First-principles data

Crystal & Symmetry & System & Method & Remark & ⁷³Ge A-tensor principal component with the smallest absolute value [MHz] & Intermediate-magnitude principal value of the ⁷³Ge hyperfine tensor [MHz] & Principal ⁷³Ge HFCC of greatest magnitude [MHz] \\
\hline
Ge & - & C$_{\mathrm{Ge}}$-V$_{\mathrm{Ge}}$ pair, at the measured lattice, charge -3, spin 1/2, about Cs symmetry, nucleus: Ge with 4 Ge at 2.45 to 2.46 Å, 5.81 Å from the atom with the most spin & DFT-HSE06 & the isotropic part lacks core polarization & -1.32 & -1.56 & -3.82 \\
rutile GeO$_{2}$ & P4$_{2}$/mnm, No. 136 & Si$_{\mathrm{Ge}}$-V$_{\mathrm{Ge}}$ pair, charge -2, spin 1, about C1 symmetry, nucleus: Ge with 6 O at 1.85 to 1.91 Å, 1.91 Å from the atom with the most spin & DFT-HSE06 & the isotropic part lacks core polarization & 5.57 & 5.82 & 6.03 \\